Computed values

LaPdSi in P6_3/mmc, hexagonal was studied in DFT (PBE), where its theoretical density equals 6.69 g/cm3, its energy relative to the most stable decomposition products equals 27 meV per atom, its atomisation energy per atom equals 5.08 eV/atom and its total density of states (TDOS) at EF equals 0.90 per eV per atom. AuK3Pt5 in Imma, orthorhombic was studied in r2SCAN meta-GGA, where its theoretical density equals 12.00 g/cm3, its energy relative to the most stable decomposition products equals 6 meV per atom, its atomisation energy per atom equals 4.12 eV/atom and its total density of states (TDOS) at EF equals 0.38 per eV per atom. Within r2SCAN meta-GGA, ThNi5Be4Si4 in I4/mcm is found to have a theoretical density of 6.76 g/cm3, an atomisation energy per atom of 5.05 eV/atom and a total density of states (TDOS) at EF of 0.193 per eV per atom. Within DFT (PBEsol), Pd2SnTh2 in P4/mbm, tetragonal is found to have a theoretical density of 11.39 g/cm3 and a total density of states (TDOS) at EF of 0.50 per eV per atom. BaLa2O4 in Cmcm, orthorhombic was studied in r2SCAN meta-GGA, where its theoretical density equals 6.18 g/cm3, its energy relative to the most stable decomposition products equals 39 meV per atom and its atomisation energy per atom equals 6.43 eV/atom. Cs6I5 in C2/m, monoclinic was studied in r2SCAN meta-GGA, where its theoretical density equals 3.37 g/cm3, its energy relative to the most stable decomposition products equals 22 meV per atom and its atomisation energy per atom equals 2.54 eV/atom. Within r2SCAN meta-GGA, Pt2Si2Y in P4/nmm, tetragonal is found to have a theoretical density of 10.37 g/cm3, an energy relative to the most stable decomposition products of -63 meV per atom, an atomisation energy per atom of 6.13 eV/atom and a total density of states (TDOS) at EF of 0.44 per eV per atom. I6Li2Pd in P-31m, trigonal was studied in r²SCAN+rVV10, where its theoretical density equals 5.03 g/cm3 and its atomisation energy per atom equals 2.50 eV/atom.